| Formula | Symmetry | Case | Functional | Remark | Result |
|---|---|---|---|---|---|
| Mo(110) surface with a 1/2 ML (2×1) oxygen overlayer in threefold sites | - | O atom (in C5O5W; bonded to C; O-C 1.13 Å) of reacted W(CO)6 (split into C5O5W (on Mo and O) and CO (on Mo)), at a coverage of 0.89/nm² | PBEsol ΔSCF on r²SCAN+rVV10 geometries | its lab check passed, but had no case like this; other products may be lower | O 1s binding energy (referenced to the Fermi level, calibrated to one measured line) 533.00 eV |
| indium gallium zinc oxide | #160 | Sc_{Ga}, ordered structural model, uncharged defect, orientation-averaged | PBEsol (partly with r²SCAN force constants) + T-matrix and Boltzmann transport | the same calculation in r2SCAN missed its lab check; the real, disordered material conducts heat much less well | defect concentration for a 10% reduction in lattice thermal conductivity at room temperature 5.8e+20 cm⁻³ |
| NbB2 | P6/mmm | Nb migration by the vacancy mechanism, self-diffusion | RPBE on r²SCAN geometries | not checked against measurements; activation energies built on it missed their lab check | migration barrier within the (001) plane 5.84 eV; E_m (3D), upper bound 8.08 eV |
| one Mn atom on substrate-free monolayer 1H-WSe2 with a W-centred vacancy including three of its first-shell Se atoms (cut from the top face) | - | landing site when arriving from above | r²SCAN+rVV10 | this method missed its lab check | atom height above the monolayer mid-plane 0.00 angstrom |
| 2H-molybdenum(IV) sulfide | - | Co_{i} | r²SCAN+rVV10 with HSE06 band edges | a lower state may be missing | zero-phonon line (ZPL) for hole capture at q = -1 0.87 eV; reorganisation energy λ for hole capture by a centre of charge -1 0.09 eV; mean energy of the phonons coupled to hole capture by a centre of charge -1 39 meV; lower bound on the Huang–Rhys factor S for hole capture in charge state -1 2.3; classical energy barrier for hole capture by multiphonon emission at charge -1 1.73 eV; photoluminescence linewidth at room temperature for recombination of a valence-band hole with the defect in charge state -1 0.17 eV |
| diamond cubic silicon | #227 | Ta_{i} | DD-RSH-CAM | a lower state may be missing; a charge may not be stable; this method missed its lab check on levels | ZPL of the conduction-band-to-defect transition (initial charge state +1) 0.58 eV; E_rel (e⁻ capture at q = +1) 0.12 eV; average phonon energy for electron capture in charge state +1 32 meV; lower bound on the Huang–Rhys factor S for electron capture in charge state +1 3.7; classical barrier for electron capture by multiphonon emission at a center of charge +1 0.45 eV; emission peak energy for radiative electron capture in charge state +1 0.46 eV |
| amorphous oxide with a metal composition of In:Ga:Zn = 3:2:1 | - | Ga atom (neighbours O at 1.84, 1.86, 1.88 and 1.91 Å; H at 1.91 Å; nearest metal Zn at 2.87 Å; 1.91 Å from the defect) at interstitial H (charge 0; as H on metal; nearest metals Ga at 1.9 Å, In at 2.4 Å, In at 2.5 Å, In at 2.6 Å and Ga at 2.9 Å) | DFT-r2SCAN | a learned potential made the glass; this form is never the stable one in HSE06 | s-orbital spin population in the atom's PAW sphere -0.011 electrons; p-orbital spin population in the atom's PAW sphere -0.008 electrons; on-site d spin population (PAW sphere) 0.020 electrons |
| amorphous HfSiO4 | - | reaction Si-O + H2 → Si-H + H-O of one molecule with one Si-O bond, at one 1.65 Å bond picked as typical, with the attacked Si bonded to 4 O, and the leaving O to 1 Si and 2 Hf at angles of 95° and 127° to the bond | r²SCAN+rVV10 | a learned potential made the glass; other bonds change too; a higher saddle may lie on the way | zero-point correction to E_TS, with the free gas and the empty glass as reference 0.15 eV |
| O/IrAl(110) (Al–Ir-terminated surface) | - | O at its most stable site, 2.0 atoms/nm² | rev-vdW-DF2 | - | O height above the topmost atoms of the clean surface 1.03 angstrom; nearest-neighbor O–Al distance 1.83 angstrom; nearest-neighbor O–Ir distance 2.20 angstrom; partial charge on O from Bader analysis -1.39 e |
| clean (010)-oriented NiSi surface (Pnma convention, b shorter than a and c) | - | Cl atom (bonded to Sn, and to Si of the surface; one of 2 alike) of intact adsorbed SnCl4, at a coverage of 0.89/nm² | r²SCAN+rVV10 | the thin slab distorts; the surface is metastable, as it has a lower form; partly dissociated, with a bond stretched by over 18%; at best metastable, as a reacted form is lower | chlorine–tin bond length 2.80 angstrom; length of the Cl-Si bond to the substrate 2.20 angstrom; z − z(top heavy atom of the adsorbate-free surface) 2.1 angstrom |
| wurtzite GaN containing 8.33 at.% yttrium relative to total cations | - | stress-free, Ga44Y4N48 SQS supercell, one configuration, monodomain | DFT-HSE06 | not checked against measurements | stiffness tensor element c11 326 GPa; stiffness tensor element c12 133 GPa; stiffness tensor element c13 107 GPa; stiffness tensor element c33 332 GPa; stiffness tensor element c44 90 GPa |
| clean (0001) facet of α-Al2O3 | - | etch step CH3F(g) → CH3 (on 1 O) + F (on 1 Al) (CH3F breaking its C-F bond), 1.37 nm^2 surface supercell | r²SCAN+rVV10 | not checked against measurements | initial-state adsorption energy E_ads (negative values indicate binding) -1.06 eV; E(product) − E(separated reactants) -1.93 eV |
| wurtzite zinc(II) oxide | #186 | Ag_{Zn} | DD-RSH-CAM | this method missed its lab check on levels | FWHM at room temperature of the luminescence from electron capture by a centre of charge 0 0.61 eV |
| polar o-Hf0.5Zr0.5O2 with 18.8% of the cations replaced by Er and 4.69% of the O sites left vacant as compensation | - | fully relaxed, single Hf13Zr13Er6O61 SQS | r²SCAN+rVV10 | the polar phase is strongly distorted; a more distorted form of the stress-free polar phase is lower | mass density ρ 8.300 g/cm3; effective polar optical phonon frequency 272 cm^-1 |
| tetragonal (P42/nmc) Hf0.5Zr0.5O2 with Eu on 6.25% of the cation sites and compensating vacancies on 1.56% of the O sites | - | stress-free, one quasi-random Hf15Zr15Eu2O63 cell | DFT-PBEsol | the same calculation in r2SCAN+rVV10 missed its lab check | ⟨ε^S⟩, static relative permittivity 45.2; lowest eigenvalue of the clamped static dielectric tensor 23.1; intermediate principal clamped static permittivity ε^S 46.5; maximum principal static dielectric constant, strain-clamped 66.0 |
| homogeneous gas-phase silylation step In(CH3)3 + SiH4 → In(SiH3)(CH3)2 + CH4 | - | - | PW6B95-D3(BJ)//ωB97X-D3(BJ) | not checked against measurements | H(products) − H(reactants) at 298 K -54.1 kJ mol⁻¹ |
| outward S diffusion at Rh(111) | - | 1.8 × 10¹⁴ S atoms/cm², migration from the most favorable site 2.15–4.3 Å deep to the most favorable one no deeper than 2.15 Å | rev-vdW-DF2 | not checked against measurements; rough, as the saddle is mainly a motion of other atoms; the saddle leads to a state with a displaced host atom | ZPE(TS) − ZPE(IS) -0.04 eV; frequency prefactor evaluated at 300 °C 1.1e+13 s⁻¹ |
| nitrogen incorporated in place of oxygen in an amorphous In-Zn-O network (In-to-Zn ratio of 1 to 2) | - | in place of an O atom that was bonded to Zn at 2.02 and 2.04 Å and In at 2.09 and 2.16 Å, Fermi level at the bottom of the conduction band, with 1/2 N2 and 1/2 O2 as references | DD-PBE0 | a learned potential made the glass; not checked against measurements, and a related check on crystals missed; a single hole may be bound too weakly; one site in one model | energy of formation for charge state 0 4.87 eV |
| gas-phase DEA reaction RuO2H + e⁻ → Ru(O)H + O⁻ | - | - | B2GP-PLYP-D3(BJ)//ωB97X-D3(BJ) | not checked against measurements | minimum energy thermochemically required for the reaction at 0 K 4.16 eV |
| yttrium tritelluride | #63 | r2SCAN cell and atomic positions, with b > c > a | r²SCAN + Boltzmann transport with a constant mean free path | this method missed its lab check; without dispersion, so weakly bound layers or chains may lie too far apart; so anisotropic that a polycrystal's value can lie far from the mean; numerically unsure, as it hardly conducts in one direction | Hall carrier concentration n_H at 295 K (from the magnitude of the mean R_H) 1.92 ×10²² cm⁻³ |
| the gas-phase ion-pair formation e⁻ + RhMe2 → RhMe⁺ + CH3⁻ + e⁻ | - | - | r²SCAN-D4//ωB97X-D3(BJ) | not checked against measurements | minimum energy thermochemically required for the reaction at 0 K 10.47 eV |
| one nitrogen atom introduced into the amorphous Ta36Si14N50 structure | - | averaged over supercells, no ZPE correction | PBEsol on rescaled r²SCAN geometries | not checked against measurements; a saddle's energy may be too low, if the glass itself settled; a cell of the glass isn't fully settled; exchange with the host's own atoms wasn't searched, and may be easier; for H in metallic glasses such barriers are mostly above the measured ones; a learned potential made the glass | overall activation barrier per atom for permeation from N2 in the gas phase 0.96 eV |
| HfZrO4 | Pc | Sr on Hf's site next to interstitial H, polar orthorhombic phase, Hf and Zr in alternate (001) planes, charge -3, C1 symmetry | PBEsol at r²SCAN's lattice | - | hydrogen–zirconium bond distance in the defect center 2.022 angstrom |
| Ge(111), with one Cl on each top Ge atom | - | etch step (*Ge)3GeCl + H2O(g) + H2O(g) → (*Ge)3Ge(OH) + HCl(g) + H2O(g) (H2O replacing Cl, with a second H2O as the proton's relay), 1.25 nm² cell | HSE06-D3(BJ)//r²SCAN+rVV10 | its k-points omit Γ, so the gap may be too wide | calculated initial thin-slab band gap including surface states 1.72 eV; energy of the highest occupied state of the initial slab, referenced to vacuum -6.53 eV; energy of the lowest unoccupied state of the initial slab, referenced to vacuum -4.81 eV; calculated electronic gap of the thin slab model at the TS geometry, counting surface states 1.72 eV; calculated thin-slab E_gap incl. surface states after reaction and desorption of any volatile product 1.73 eV; highest occupied energy level of the slab relative to vacuum after the reaction step and removal of any gaseous product -6.48 eV |
| an isolated pair of neutral Li and F atoms | - | lowest electronic state found, head-on collision, by centre-of-mass energy | scalar-relativistic PBE0 | not checked against measurements | minimum approach distance at an energy of 1000 eV 0.1642 angstrom; minimum approach distance at an energy of 3000 eV 0.0810 angstrom |
| aqueous conversion of [Ni(OH)2(H2O)4] (octahedral, triplet) to [Ni(OH)2(H2O)2] (square planar, triplet) | - | reaction balanced with liquid water | ωB97M-V/SMD//B3LYP-D4 with no outer waters | not checked against measurements | ΔG°(25 °C) 10.7 kJ mol⁻¹ |
| Σ = 33 (225) symmetric tilt boundary about the [1-10] axis in fcc Cu | - | - | DFT-PBEsol | not checked against measurements; the work of separation may be too high; may not be converged; may depend on the cell's size | separation work 3.28 J m⁻² |
| gaseous GaMe2(OtBu)⁻ | - | doublet, anion of: (tert-butoxo)dimethylgallium | ωB97X-D3(BJ) | the ion is at best metastable | Hirshfeld charge q(Ga) 0.14 e; least positive methyl ligand charge (Hirshfeld) -0.33 e; highest Hirshfeld charge on any one methyl ligand -0.32 e; net charge on the t-BuO group from Hirshfeld population analysis -0.49 e; Hirshfeld spin population on the Ga atom 0.67; Hirshfeld fragment spin population per methyl ligand 0.1 |
| gas-phase reaction Ti(CH3CH(CH3)O)4 → Ti(CH3CH(CH3)O)3(CH3) + CH3CHO | - | - | PBE0-D3(BJ) | the same calculation in ωB97M-V missed its lab check on main-group barriers | activation enthalpy ΔH‡ at 298 K, one step 235.9 kJ mol⁻¹; activation entropy ΔS‡ at 298 K, 1 bar, one step -7 J/(mol K) |
| zinc-blende gallium(III) phosphide | #216 | P_{i}, charge 0, spin 1/2, about Cs symmetry, nucleus: P with 1 P at 2.10 Å and 3 Ga at 2.31 to 2.41 Å, 2.1 Å from the atom with the most spin | DFT-HSE06 | the isotropic part lacks core polarization | ³¹P principal hyperfine coupling constant (smallest in magnitude) -42.0 MHz; ³¹P hyperfine parameter A_yy (principal value of intermediate magnitude) -52.3 MHz; largest-magnitude principal value of the ³¹P hyperfine tensor 112 MHz |
| (10-10) face of ruthenium with one carbon atom incorporated substitutionally in its first atomic layer | - | C displaced from the lattice site after relaxation | rev-vdW-DF2 | this method missed its lab check on pure metals | ΔE for host + CH4(g) → host with C in place of one Ru + 2 H2(g) + Ru(s) 2.41 eV; energy of segregation from the corresponding site 4.6 Å deep to this site (negative if favorable) -2.15 eV |
| CoCl2(10-14) with a single CoCl2 unit added | - | reaction Co(CH3)2* → Co(CH3)2(g) at the added Co atom (originally bonded to 4 Cl), 1.49 nm^2 surface supercell | r²SCAN+rVV10 | not checked against measurements; another spin state is close in energy | etch product desorption energy 1.76 eV |